DFT results

ZrTiSnC in P-3m1; r²SCAN; average Bader volume per Zr atom: 14.0 Å^3; average Bader volume per Ti atom: 10.2 Å^3; average Bader volume per Sn atom: 27.4 Å^3; average Bader volume per C atom: 14.4 Å^3